Relaxed structures from a DFT study of Sb at the coincidence interface of Mo(110) with β-Si3N4(0001)

They can include metastable forms and reference structures, such as a clean host or a free molecule. Learned potentials proposed many of the starting structures, and made any amorphous part.

A periodic cell (Mo89N64SbSi48), relaxed in r2SCAN with the first 43 atoms held:
202
Lattice="0 7.7175 0 -13.6428 0 0 -1.589 -1.1952 25.0863" pbc="T T T"
Mo -8.42 0.877 0.298
Mo -11.044 1.123 0.42
Mo -5.679 1.087 0.377
Mo -12.134 3.573 0.398
Mo -6.43 3.648 0.365
Mo -1.152 3.65 0.389
Mo -9.145 3.692 0.401
Mo -12.894 6.326 0.419
Mo -1.97 6.362 0.403
Mo -0.095 1.065 0.539
Mo -3.803 3.901 0.468
Mo -4.747 6.328 0.488
Mo -2.956 1.171 0.599
Mo -10.226 6.048 0.669
Mo -7.429 6.262 0.733
N -11.529 1.501 22.033
N -2.222 1.028 22.066
N -6.637 1.457 22.091
Si -14.833 2.458 22.116
N -9.056 4.964 22.099
N -4.761 5.199 22.065
N -13.46 5.405 22.12
Si -10.848 -0.092 22.189
Si -8.401 1.648 22.213
Si -4.013 3.615 22.18
N -2.261 3.849 22.215
Si -1.586 5.47 22.223
Si -7.99 6.339 22.232
N -9.079 0.025 22.329
N -4.514 -0.034 23.431
Si -12.052 2.371 23.426
N -13.751 2.521 23.428
Si -2.784 0.249 23.51
Si -5.623 1.343 23.496
Si -12.49 5.491 23.542
Si -5.175 6.053 23.508
N -11.491 -0.788 23.635
N -8.998 2.539 23.582
N -4.45 2.666 23.573
N -11.335 4.028 23.596
Si -9.538 4.213 23.588
N -6.906 6.341 23.62
N -2.11 6.243 23.74
Mo -10.161 2.347 2.57
Mo -7.418 2.39 2.601
Mo -1.984 2.44 2.65
Mo -0.179 4.966 2.595
Mo -11.99 7.505 2.635
Mo -6.505 -0.115 2.715
Mo -12.911 2.383 2.695
Mo -4.712 2.431 2.672
Mo -11.085 4.899 2.678
Mo -8.315 4.913 2.74
Mo -5.603 4.958 2.721
Mo -2.892 5.003 2.676
Mo -9.254 7.537 2.68
Mo -3.82 7.548 2.675
Mo -1.081 7.529 2.668
Mo -13.826 1.097 4.87
Mo -11.08 1.08 4.889
Mo -8.36 1.096 4.872
Mo -5.62 1.106 4.887
Mo -2.899 1.103 4.904
Mo -12.001 3.643 4.876
Mo -9.263 3.646 4.881
Mo -6.525 3.658 4.906
Mo -3.799 3.678 4.903
Mo -1.083 3.682 4.897
Mo -12.906 6.233 4.875
Mo -10.18 6.231 4.886
Mo -7.446 6.24 4.919
Mo -4.723 6.242 4.913
Mo -1.995 6.249 4.894
Mo -12.017 -0.197 7.084
Mo -9.265 -0.205 7.108
Mo -6.537 -0.199 7.143
Mo -3.81 -0.19 7.132
Mo -1.09 -0.198 7.127
Mo -12.923 2.369 7.095
Mo -10.171 2.355 7.093
Mo -7.448 2.379 7.118
Mo -4.716 2.383 7.127
Mo -2.009 2.382 7.119
Mo -13.841 4.94 7.102
Mo -11.097 4.935 7.091
Mo -8.357 4.933 7.098
Mo -5.618 4.954 7.142
Mo -2.91 4.967 7.147
Mo -5.648 1.037 9.316
Mo -13.864 1.127 9.332
Mo -11.106 1.078 9.29
Mo -8.349 1.068 9.337
Mo -12.023 3.59 9.291
Mo -9.283 3.643 9.339
Mo -6.563 3.668 9.302
Mo -12.923 6.203 9.296
Mo -10.168 6.209 9.258
Mo -2.925 1.065 9.37
Mo -3.82 3.677 9.387
Mo -1.125 3.658 9.352
Mo -7.447 6.201 9.354
Mo -4.76 6.221 9.438
Mo -2.045 6.254 9.393
Mo -12.036 -0.245 11.37
Mo -9.246 -0.214 11.429
Mo -4.769 2.415 11.38
Mo -13.778 4.94 11.42
Mo -1.05 -0.169 11.525
Mo -10.207 2.228 11.548
Mo -7.429 2.383 11.493
Mo -6.512 -0.107 11.64
Mo -12.919 2.326 11.573
Mo -8.319 4.821 11.624
Sb -11.09 4.853 11.613
Mo -2.085 2.272 11.73
Mo -5.68 5.01 11.661
Mo -2.871 4.996 11.66
Mo -3.805 -0.077 11.768
N -2.337 0.68 13.128
N -11.489 1.57 13.414
N -2.359 3.646 13.369
N -6.784 1.334 13.459
Si -4.105 3.528 13.508
N -4.665 5.198 13.508
Si -1.312 6.136 13.466
Si -10.949 -0.119 13.551
Si -8.521 1.608 13.601
Si -14.294 3.371 13.596
N -8.818 4.944 13.639
Si -7.934 6.401 13.626
N -9.175 -0.031 13.661
N -13.651 5.017 13.778
N -4.561 0.043 14.71
Si -2.809 0.279 14.805
Si -5.687 1.411 14.843
Si -11.989 2.334 14.9
N -11.299 3.952 14.866
Si -9.531 4.116 14.938
Si -5.211 6.129 14.88
N -13.741 2.519 14.996
N -8.907 2.486 15.034
N -4.608 2.787 14.984
Si -12.414 5.284 14.993
N -6.942 6.376 15.048
N -2.015 6.457 14.993
N -11.46 6.745 14.984
N -2.295 1.108 16.282
Si -1.198 2.485 16.337
N -2.255 3.9 16.287
Si -10.845 -0.155 16.41
N -9.081 0.014 16.41
N -11.554 1.456 16.357
N -6.611 1.453 16.355
Si -8.368 1.627 16.431
Si -4.023 3.687 16.362
N -9.066 4.929 16.415
N -13.409 5.335 16.433
N -4.742 5.299 16.354
Si -1.53 5.509 16.374
Si -8.005 6.332 16.437
N -4.546 0.034 17.737
Si -2.788 0.231 17.742
Si -5.599 1.451 17.777
Si -12.092 2.297 17.782
N -13.865 2.433 17.791
N -4.533 2.858 17.808
N -11.372 3.907 17.812
Si -9.604 4.087 17.835
Si -5.26 6.138 17.795
N -2.033 6.352 17.816
N -8.85 2.492 17.861
Si -12.418 5.326 17.853
N -7.022 6.309 17.872
N -11.357 6.735 17.855
N -2.275 1.044 19.204
N -11.591 1.455 19.221
N -6.587 1.476 19.23
Si -1.218 2.459 19.223
N -2.261 3.88 19.242
N -4.779 5.276 19.232
Si -10.831 -0.137 19.29
N -9.072 0.036 19.327
Si -8.351 1.645 19.297
Si -4.02 3.683 19.257
N -9.09 4.925 19.272
N -13.423 5.362 19.28
Si -1.552 5.495 19.274
Si -8.024 6.331 19.309
Si -2.794 0.196 20.645
Si -12.098 2.329 20.631
N -13.862 2.456 20.647
N -11.355 -0.957 20.742
N -4.555 0.01 20.678
Si -5.601 1.433 20.666
N -8.858 2.489 20.733
N -4.515 2.818 20.691
N -11.38 3.938 20.721
Si -9.603 4.092 20.709
Si -12.424 5.359 20.707
Si -5.272 6.112 20.675
N -7.029 6.319 20.743
N -2.068 6.311 20.731

A periodic cell (Mo89N64SbSi48), relaxed in r2SCAN with the first 43 atoms held:
202
Lattice="0 7.7175 0 -13.6428 0 0 -1.589 -1.1952 25.0863" pbc="T T T"
Mo -8.42 0.877 0.298
Mo -11.044 1.123 0.42
Mo -5.679 1.087 0.377
Mo -12.134 3.573 0.398
Mo -6.43 3.648 0.365
Mo -1.152 3.65 0.389
Mo -9.145 3.692 0.401
Mo -12.894 6.326 0.419
Mo -1.97 6.362 0.403
Mo -0.095 1.065 0.539
Mo -3.803 3.901 0.468
Mo -4.747 6.328 0.488
Mo -2.956 1.171 0.599
Mo -10.226 6.048 0.669
Mo -7.429 6.262 0.733
N -11.529 1.501 22.033
N -2.222 1.028 22.066
N -6.637 1.457 22.091
Si -14.833 2.458 22.116
N -9.056 4.964 22.099
N -4.761 5.199 22.065
N -13.46 5.405 22.12
Si -10.848 -0.092 22.189
Si -8.401 1.648 22.213
Si -4.013 3.615 22.18
N -2.261 3.849 22.215
Si -1.586 5.47 22.223
Si -7.99 6.339 22.232
N -9.079 0.025 22.329
N -4.514 -0.034 23.431
Si -12.052 2.371 23.426
N -13.751 2.521 23.428
Si -2.784 0.249 23.51
Si -5.623 1.343 23.496
Si -12.49 5.491 23.542
Si -5.175 6.053 23.508
N -11.491 -0.788 23.635
N -8.998 2.539 23.582
N -4.45 2.666 23.573
N -11.335 4.028 23.596
Si -9.538 4.213 23.588
N -6.906 6.341 23.62
N -2.11 6.243 23.74
Mo -10.152 2.362 2.576
Mo -7.405 2.407 2.598
Mo -0.166 4.981 2.602
Mo -11.98 7.522 2.641
Mo -6.498 -0.101 2.717
Mo -12.901 2.398 2.693
Mo -4.699 2.444 2.67
Mo -1.967 2.45 2.656
Mo -11.077 4.914 2.682
Mo -8.309 4.931 2.743
Mo -5.588 4.973 2.718
Mo -2.88 5.016 2.672
Mo -1.07 7.543 2.667
Mo -9.246 7.556 2.677
Mo -3.804 7.561 2.679
Mo -13.795 1.125 4.887
Mo -11.066 1.114 4.89
Mo -8.346 1.12 4.88
Mo -5.593 1.134 4.883
Mo -2.871 1.129 4.902
Mo -11.988 3.677 4.89
Mo -9.244 3.677 4.883
Mo -6.504 3.687 4.902
Mo -3.768 3.705 4.903
Mo -1.061 3.71 4.898
Mo -12.889 6.26 4.88
Mo -10.168 6.263 4.895
Mo -7.419 6.272 4.907
Mo -4.696 6.268 4.908
Mo -1.963 6.274 4.906
Mo -11.979 -0.151 7.114
Mo -9.23 -0.157 7.096
Mo -6.507 -0.152 7.136
Mo -3.768 -0.153 7.136
Mo -1.056 -0.147 7.131
Mo -12.889 2.427 7.115
Mo -10.149 2.413 7.085
Mo -7.396 2.42 7.098
Mo -4.674 2.423 7.115
Mo -1.961 2.426 7.134
Mo -11.069 4.99 7.113
Mo -8.327 4.997 7.092
Mo -5.576 4.998 7.131
Mo -2.869 5.004 7.146
Mo -13.787 4.991 7.151
Mo -11.076 1.119 9.297
Mo -8.313 1.146 9.305
Mo -5.608 1.072 9.309
Mo -9.195 3.734 9.261
Mo -6.495 3.724 9.279
Mo -12.871 6.286 9.333
Mo -10.154 6.27 9.349
Mo -7.407 6.258 9.346
Mo -2.88 1.116 9.364
Mo -13.817 1.181 9.371
Mo -11.95 3.695 9.359
Mo -3.764 3.719 9.381
Mo -1.07 3.732 9.379
Mo -4.703 6.271 9.421
Mo -1.983 6.289 9.417
Mo -9.174 -0.079 11.382
Mo -4.721 2.427 11.364
Mo -1.049 -0.17 11.549
Mo -12.048 -0.1 11.525
Mo -7.332 2.433 11.51
Sb -10.178 2.548 11.54
Mo -8.252 4.879 11.533
Mo -13.6 5.015 11.489
Mo -6.472 -0.091 11.614
Mo -12.959 2.372 11.593
Mo -10.94 5.217 11.617
Mo -2.026 2.311 11.717
Mo -2.865 5.002 11.659
Mo -5.644 5.061 11.654
Mo -3.784 -0.028 11.751
N -2.346 0.689 13.14
N -2.363 3.66 13.367
N -11.845 1.12 13.481
N -6.717 1.282 13.456
Si -4.105 3.51 13.506
N -9.201 5.005 13.494
N -4.663 5.175 13.508
Si -1.334 6.098 13.476
Si -10.908 -0.387 13.625
N -9.178 -0.027 13.636
Si -8.422 1.543 13.584
Si -14.314 3.361 13.614
Si -8.031 6.321 13.556
N -13.654 4.997 13.795
N -4.578 -0.005 14.738
Si -2.825 0.25 14.812
N -11.382 3.744 14.833
Si -5.665 1.378 14.856
Si -12.118 2.109 14.869
Si -9.641 4.045 14.876
Si -5.254 6.086 14.861
N -13.828 2.476 15.006
N -8.897 2.454 14.965
N -4.606 2.761 14.983
Si -12.429 5.136 15.032
N -7.02 6.247 14.971
N -2.015 6.438 15.005
N -11.397 6.538 15.079
N -2.338 1.08 16.297
N -6.628 1.412 16.343
N -2.292 3.883 16.301
N -4.786 5.271 16.344
Si -10.861 -0.247 16.446
N -9.103 -0.033 16.394
N -11.623 1.337 16.362
Si -8.388 1.585 16.401
Si -1.252 2.459 16.354
Si -4.053 3.668 16.365
N -9.118 4.862 16.356
Si -1.549 5.481 16.388
Si -8.047 6.263 16.397
N -13.435 5.263 16.459
N -4.575 0.006 17.746
Si -2.817 0.205 17.754
Si -5.621 1.425 17.777
Si -12.124 2.239 17.769
N -13.894 2.401 17.791
N -8.871 2.45 17.833
N -4.56 2.836 17.81
N -11.395 3.85 17.795
Si -9.629 4.043 17.807
Si -5.291 6.111 17.785
N -7.056 6.263 17.835
N -2.049 6.332 17.825
Si -12.437 5.27 17.873
N -11.363 6.669 17.898
N -2.296 1.029 19.208
N -11.61 1.423 19.22
N -6.605 1.456 19.229
Si -1.235 2.44 19.228
N -2.279 3.863 19.246
N -9.102 4.892 19.244
N -4.799 5.259 19.226
Si -10.845 -0.166 19.303
N -9.086 0.012 19.32
Si -8.368 1.621 19.287
Si -4.038 3.667 19.255
N -13.438 5.332 19.295
Si -1.567 5.475 19.283
Si -8.042 6.304 19.29
Si -12.104 2.316 20.626
N -13.869 2.446 20.645
N -4.566 0 20.68
Si -2.804 0.188 20.652
Si -5.61 1.425 20.664
N -8.865 2.477 20.724
N -4.526 2.81 20.694
N -11.383 3.927 20.714
Si -9.605 4.083 20.703
Si -12.429 5.346 20.713
Si -5.283 6.102 20.67
N -7.041 6.305 20.727
N -2.077 6.304 20.734
N -11.359 -0.972 20.757

A periodic cell (Mo89N64SbSi48), relaxed in r2SCAN with the first 43 atoms held:
202
Lattice="0 7.7175 0 -13.6428 0 0 -1.589 -1.1952 25.0863" pbc="T T T"
Mo -8.42 0.877 0.298
Mo -11.044 1.123 0.42
Mo -5.679 1.087 0.377
Mo -12.134 3.573 0.398
Mo -6.43 3.648 0.365
Mo -1.152 3.65 0.389
Mo -9.145 3.692 0.401
Mo -12.894 6.326 0.419
Mo -1.97 6.362 0.403
Mo -0.095 1.065 0.539
Mo -3.803 3.901 0.468
Mo -4.747 6.328 0.488
Mo -2.956 1.171 0.599
Mo -10.226 6.048 0.669
Mo -7.429 6.262 0.733
N -11.529 1.501 22.033
N -2.222 1.028 22.066
N -6.637 1.457 22.091
Si -14.833 2.458 22.116
N -9.056 4.964 22.099
N -4.761 5.199 22.065
N -13.46 5.405 22.12
Si -10.848 -0.092 22.189
Si -8.401 1.648 22.213
Si -4.013 3.615 22.18
N -2.261 3.849 22.215
Si -1.586 5.47 22.223
Si -7.99 6.339 22.232
N -9.079 0.025 22.329
N -4.514 -0.034 23.431
Si -12.052 2.371 23.426
N -13.751 2.521 23.428
Si -2.784 0.249 23.51
Si -5.623 1.343 23.496
Si -12.49 5.491 23.542
Si -5.175 6.053 23.508
N -11.491 -0.788 23.635
N -8.998 2.539 23.582
N -4.45 2.666 23.573
N -11.335 4.028 23.596
Si -9.538 4.213 23.588
N -6.906 6.341 23.62
N -2.11 6.243 23.74
Mo -10.147 2.356 2.575
Mo -7.406 2.401 2.599
Mo -13.806 4.974 2.595
Mo -11.975 7.516 2.638
Mo -6.496 -0.107 2.719
Mo -12.899 2.391 2.693
Mo -4.701 2.438 2.675
Mo -1.969 2.446 2.652
Mo -11.075 4.906 2.68
Mo -8.306 4.923 2.744
Mo -5.591 4.964 2.719
Mo -2.883 5.011 2.674
Mo -9.245 7.548 2.677
Mo -1.069 7.536 2.669
Mo -3.808 7.557 2.674
Mo -13.792 1.117 4.877
Mo -11.06 1.098 4.886
Mo -8.342 1.11 4.882
Mo -5.601 1.121 4.886
Mo -2.874 1.121 4.901
Mo -11.978 3.663 4.883
Mo -9.244 3.661 4.885
Mo -6.505 3.673 4.911
Mo -3.772 3.696 4.906
Mo -1.062 3.699 4.895
Mo -12.882 6.249 4.877
Mo -10.158 6.247 4.893
Mo -7.428 6.253 4.911
Mo -4.703 6.256 4.915
Mo -1.96 6.266 4.89
Mo -11.972 -0.18 7.102
Mo -9.237 -0.173 7.106
Mo -6.51 -0.171 7.127
Mo -3.77 -0.17 7.121
Mo -1.064 -0.165 7.124
Mo -12.881 2.4 7.105
Mo -10.146 2.391 7.101
Mo -7.413 2.409 7.115
Mo -4.675 2.409 7.12
Mo -1.958 2.407 7.118
Mo -13.787 4.969 7.127
Mo -11.067 4.963 7.107
Mo -8.327 4.964 7.126
Mo -5.589 4.983 7.144
Mo -2.868 4.988 7.129
Mo -5.612 1.047 9.297
Mo -13.788 1.146 9.324
Mo -11.066 1.133 9.317
Mo -8.328 1.114 9.329
Mo -9.246 3.687 9.316
Mo -6.505 3.69 9.344
Mo -10.154 6.221 9.339
Mo -7.417 6.245 9.339
Mo -12.863 6.259 9.317
Mo -2.867 1.102 9.364
Mo -11.943 3.656 9.364
Mo -3.737 3.718 9.362
Mo -1.054 3.715 9.361
Mo -4.705 6.243 9.384
Mo -1.959 6.268 9.372
Mo -9.185 -0.169 11.402
Mo -1.022 -0.182 11.527
Mo -12.004 -0.142 11.462
Mo -7.514 2.407 11.504
Sb -4.784 2.408 11.532
Mo -13.588 4.964 11.485
Mo -3.697 -0.164 11.638
Mo -12.909 2.347 11.581
Mo -1.923 2.266 11.648
Mo -10.196 2.353 11.587
Mo -8.327 4.847 11.56
Mo -10.983 5.011 11.574
Mo -5.656 5.164 11.615
Mo -6.472 -0.116 11.658
Mo -2.844 5.048 11.656
N -2.366 0.655 13.094
N -11.56 1.407 13.335
N -2.397 3.598 13.292
N -6.82 1.314 13.481
N -9.123 4.974 13.531
Si -1.302 6.148 13.47
Si -10.912 -0.321 13.569
Si -8.554 1.584 13.598
Si -14.323 3.351 13.572
N -4.674 5.179 13.55
Si -8.018 6.336 13.582
N -9.186 -0.052 13.668
Si -4.073 3.597 13.651
N -13.677 4.994 13.796
N -4.613 0.014 14.754
Si -2.855 0.251 14.783
Si -12.056 2.219 14.841
N -11.371 3.845 14.84
Si -5.733 1.376 14.863
Si -9.62 4.071 14.907
Si -5.265 6.102 14.889
N -13.801 2.464 14.962
N -8.933 2.47 15.028
N -4.631 2.752 15.013
Si -12.448 5.202 15.015
N -7.02 6.271 15.003
N -2.035 6.442 14.99
N -11.466 6.647 15.026
N -2.339 1.084 16.27
N -11.608 1.395 16.329
Si -1.238 2.452 16.321
N -2.293 3.88 16.27
Si -10.874 -0.201 16.423
N -9.115 -0.013 16.408
N -6.647 1.424 16.368
Si -8.405 1.603 16.431
Si -4.058 3.667 16.398
N -9.125 4.896 16.382
N -13.444 5.29 16.447
N -4.787 5.272 16.365
Si -1.56 5.49 16.373
Si -8.054 6.292 16.419
N -4.576 0.013 17.748
Si -2.818 0.212 17.739
Si -5.628 1.426 17.789
Si -12.123 2.266 17.757
N -13.896 2.409 17.771
N -4.561 2.834 17.828
N -11.401 3.876 17.796
Si -9.635 4.064 17.824
Si -5.293 6.119 17.8
N -2.058 6.335 17.814
N -8.878 2.471 17.859
Si -12.445 5.296 17.862
N -7.058 6.282 17.851
N -11.381 6.703 17.871
N -2.293 1.031 19.197
N -11.613 1.439 19.207
N -6.608 1.461 19.239
Si -1.234 2.444 19.216
N -2.279 3.868 19.235
N -4.801 5.262 19.234
Si -10.851 -0.152 19.292
N -9.091 0.023 19.324
Si -8.372 1.632 19.299
Si -4.037 3.672 19.267
N -9.11 4.91 19.257
N -13.441 5.344 19.288
Si -1.569 5.483 19.276
Si -8.046 6.317 19.302
Si -2.802 0.192 20.648
Si -12.106 2.32 20.624
N -13.872 2.448 20.638
N -11.364 -0.964 20.747
N -4.564 0.004 20.678
Si -5.61 1.426 20.669
N -8.868 2.484 20.732
N -4.524 2.81 20.697
N -11.387 3.931 20.714
Si -9.61 4.088 20.709
Si -12.432 5.352 20.709
Si -5.283 6.106 20.676
N -7.041 6.311 20.732
N -2.077 6.306 20.73

A periodic cell (Mo89N64SbSi48), relaxed in r2SCAN with the first 43 atoms held:
202
Lattice="0 7.7175 0 -13.6428 0 0 -1.589 -1.1952 25.0863" pbc="T T T"
Mo -8.42 0.877 0.298
Mo -11.044 1.123 0.42
Mo -5.679 1.087 0.377
Mo -12.134 3.573 0.398
Mo -6.43 3.648 0.365
Mo -1.152 3.65 0.389
Mo -9.145 3.692 0.401
Mo -12.894 6.326 0.419
Mo -1.97 6.362 0.403
Mo -0.095 1.065 0.539
Mo -3.803 3.901 0.468
Mo -4.747 6.328 0.488
Mo -2.956 1.171 0.599
Mo -10.226 6.048 0.669
Mo -7.429 6.262 0.733
N -11.529 1.501 22.033
N -2.222 1.028 22.066
N -6.637 1.457 22.091
Si -14.833 2.458 22.116
N -9.056 4.964 22.099
N -4.761 5.199 22.065
N -13.46 5.405 22.12
Si -10.848 -0.092 22.189
Si -8.401 1.648 22.213
Si -4.013 3.615 22.18
N -2.261 3.849 22.215
Si -1.586 5.47 22.223
Si -7.99 6.339 22.232
N -9.079 0.025 22.329
N -4.514 -0.034 23.431
Si -12.052 2.371 23.426
N -13.751 2.521 23.428
Si -2.784 0.249 23.51
Si -5.623 1.343 23.496
Si -12.49 5.491 23.542
Si -5.175 6.053 23.508
N -11.491 -0.788 23.635
N -8.998 2.539 23.582
N -4.45 2.666 23.573
N -11.335 4.028 23.596
Si -9.538 4.213 23.588
N -6.906 6.341 23.62
N -2.11 6.243 23.74
Mo -10.163 2.358 2.574
Mo -7.416 2.401 2.599
Mo -0.176 4.975 2.602
Mo -11.99 7.516 2.64
Mo -6.508 -0.105 2.714
Mo -12.909 2.392 2.693
Mo -4.708 2.438 2.67
Mo -1.977 2.445 2.654
Mo -11.088 4.909 2.679
Mo -8.321 4.924 2.739
Mo -5.601 4.965 2.718
Mo -2.89 5.01 2.674
Mo -9.255 7.55 2.677
Mo -1.077 7.536 2.667
Mo -3.816 7.555 2.678
Mo -13.818 1.117 4.886
Mo -11.085 1.102 4.89
Mo -8.372 1.11 4.875
Mo -5.62 1.122 4.881
Mo -2.889 1.119 4.901
Mo -12.002 3.666 4.889
Mo -9.269 3.663 4.881
Mo -6.531 3.673 4.898
Mo -3.787 3.691 4.901
Mo -1.073 3.701 4.894
Mo -12.9 6.252 4.881
Mo -10.188 6.251 4.892
Mo -7.447 6.256 4.909
Mo -4.719 6.256 4.901
Mo -1.978 6.261 4.903
Mo -12.011 -0.176 7.118
Mo -9.273 -0.171 7.098
Mo -6.542 -0.169 7.114
Mo -3.79 -0.169 7.11
Mo -1.077 -0.172 7.119
Mo -12.914 2.405 7.121
Mo -10.183 2.394 7.102
Mo -7.44 2.404 7.107
Mo -4.709 2.409 7.107
Mo -1.988 2.413 7.129
Mo -13.822 4.965 7.147
Mo -11.098 4.964 7.113
Mo -8.375 4.973 7.103
Mo -5.612 4.973 7.117
Mo -2.89 4.984 7.139
Mo -11.101 1.128 9.317
Mo -8.361 1.122 9.303
Mo -5.647 1.065 9.282
Mo -2.884 1.127 9.326
Mo -9.272 3.672 9.327
Mo -6.566 3.704 9.278
Mo -10.193 6.233 9.343
Mo -7.47 6.231 9.315
Mo -4.771 6.214 9.34
Mo -12.907 6.258 9.332
Mo -13.848 1.169 9.375
Mo -11.977 3.667 9.38
Mo -3.796 3.704 9.383
Mo -1.091 3.705 9.399
Mo -1.987 6.26 9.385
Mo -9.214 -0.139 11.407
Mo -4.778 2.479 11.351
Mo -12.052 -0.132 11.473
Mo -7.423 2.435 11.486
Mo -13.618 4.975 11.507
Mo -1.059 -0.166 11.595
Mo -6.621 -0.095 11.591
Sb -3.896 -0.129 11.592
Mo -10.214 2.331 11.581
Mo -12.904 2.38 11.581
Mo -8.349 4.837 11.554
Mo -5.716 5.015 11.635
Mo -11.002 5.054 11.58
Mo -2.92 4.987 11.695
Mo -2.056 2.254 11.806
N -2.052 0.841 13.312
N -6.773 1.301 13.445
N -11.56 1.418 13.352
N -2.354 3.683 13.398
Si -4.099 3.479 13.514
N -9.107 4.983 13.525
N -4.693 5.132 13.49
Si -1.393 6.047 13.487
Si -10.903 -0.291 13.576
Si -8.508 1.59 13.581
Si -14.3 3.347 13.629
Si -7.996 6.341 13.577
N -9.169 -0.041 13.662
N -13.66 5.001 13.789
N -4.542 0.005 14.76
Si -2.774 0.287 14.829
Si -5.671 1.361 14.841
N -11.346 3.86 14.839
Si -12.026 2.233 14.865
Si -9.595 4.076 14.902
Si -5.213 6.091 14.857
N -13.755 2.49 15.015
N -8.899 2.475 15.011
N -4.592 2.738 14.99
Si -12.433 5.218 15.015
N -6.982 6.275 14.988
N -2.035 6.428 15.016
N -11.447 6.66 15.026
N -2.294 1.085 16.324
N -11.57 1.403 16.344
N -6.615 1.413 16.346
N -2.262 3.874 16.302
N -4.759 5.264 16.344
Si -10.844 -0.198 16.427
N -9.085 -0.012 16.399
Si -8.369 1.604 16.416
Si -1.207 2.459 16.358
Si -4.031 3.656 16.364
N -9.097 4.899 16.374
Si -1.546 5.484 16.393
Si -8.019 6.293 16.406
N -13.424 5.299 16.45
N -4.554 0.008 17.754
Si -2.798 0.21 17.762
Si -5.605 1.423 17.776
Si -12.096 2.27 17.769
N -13.864 2.414 17.801
N -8.851 2.471 17.846
N -4.542 2.833 17.813
N -11.376 3.881 17.797
Si -9.61 4.065 17.815
Si -5.267 6.112 17.784
N -7.034 6.278 17.844
N -2.043 6.331 17.832
Si -12.425 5.299 17.864
N -11.359 6.706 17.873
N -2.278 1.03 19.216
N -11.591 1.441 19.217
N -6.593 1.459 19.229
Si -1.22 2.443 19.23
N -2.265 3.863 19.248
N -4.788 5.258 19.229
Si -10.832 -0.152 19.295
N -9.074 0.023 19.32
Si -8.355 1.632 19.291
Si -4.026 3.666 19.257
N -9.092 4.909 19.254
N -13.427 5.344 19.289
Si -1.558 5.477 19.284
Si -8.027 6.316 19.294
Si -12.097 2.322 20.626
N -13.861 2.449 20.65
N -11.355 -0.964 20.748
N -4.559 0.001 20.682
Si -2.798 0.189 20.653
Si -5.604 1.425 20.665
N -8.859 2.483 20.728
N -4.519 2.81 20.695
N -11.378 3.932 20.716
Si -9.6 4.088 20.703
Si -12.424 5.352 20.711
Si -5.276 6.103 20.669
N -7.034 6.31 20.733
N -2.072 6.303 20.735
